First-principles data

| compound | symmetry | system | theory | remark | substitution energy [eV] |
|---|---|---|---|---|---|
| YTl2BiS4 | P2/m | Sn substituting for Bi, 1 in 4 | WC | doubtful: it includes the strain energy of another functional's geometry | 0.25 |